{"compound": "TiGe₂O₆", "space_group": "C222", "method": "PBEsol", "highest zone-centre vibration of the computed cell [cm⁻¹]": 995.3}
{"compound": "Ti2N2O", "space_group": "Cmc21", "method": "PBE", "calculated band gap [eV]": 2.07}
{"compound": "zinc-blende InN", "system": "neutral In vacancy (V_In), 32-atom host supercell", "method": "r2SCAN", "mean outward shift of the defect site's first shell of neighbours [Å]": 0.245, "largest shift of a host atom [Å]": 0.245}
{"compound": "CdHg3SeTe3", "space_group": "Cm", "method": "Stillinger-Weber (force field)", "shear modulus (Hill average) [GPa]": 17.03, "Young's modulus (Hill average) [GPa]": 45.32, "highest zone-centre vibration of the computed cell [cm⁻¹]": 225.5, "energy of mixing from Cd4SeTe3 and Hg4SeTe3 in the Cm structure [meV/atom]": -9.297, "Poisson's ratio (Hill average)": 0.331, "longitudinal speed of sound in a polycrystal [km/s]": 2.982}
{"compound": "WTaN₂(112̄0) surface", "space_group": "P3m1", "system": "4.5-Å-thick slab", "method": "PBE", "remark": "doubtful: it includes the strain energy of another functional's geometry", "surface energy [J/m2]": 1.36}
{"compound": "ZnGeN₂(101̄0) surface", "space_group": "R3̄m", "system": "5.1-Å-thick slab", "method": "LDA", "remark": "doubtful: it includes the strain energy of another functional's geometry", "surface energy [J/m2]": 1.52}
{"compound": "Pt", "space_group": "Fm3̄m", "method": "PBE", "bulk modulus [GPa]": 250, "observed": "bulk modulus = 276 GPa (fcc)"}
{"compound": "fluorite-type CoSi₂", "method": "LDA", "density of states within about 0.2 eV of the Fermi level [states/eV per atom]": 0.353, "mean Fermi velocity [10⁵ m/s]": 7.377}
{"compound": "ordered Sn₀.₅Ge₀.₅O₂(100) surface", "space_group": "Cmmm", "system": "12.9-Å-thick slab", "method": "PBEsol", "ionization potential [eV]": 7.99}
{"compound": "IrSbS", "space_group": "Pmn21", "system": "Se substituting for S, 1 in 8", "method": "LDA", "lattice constant a [Å]": 3.847, "lattice constant b [Å]": 4.912, "lattice constant c [Å]": 6.028, "mean distance from the doped site to its 4 nearest neighbours [Å]": 2.526, "change in volume per atom [%]": 1.049}
{"compound": "ordered Pd₂Ge₀.₅Si₀.₅", "space_group": "P6̄", "method": "PBEsol", "lattice constant a [Å]": 6.563, "lattice constant c [Å]": 6.917}
{"compound": "niccolite (NiAs)", "system": "(112̄0) surface, 3.6-Å-thick slab", "method": "PBE", "density of states within about 0.4 eV of the Fermi level [states/eV per atom]": 0.549}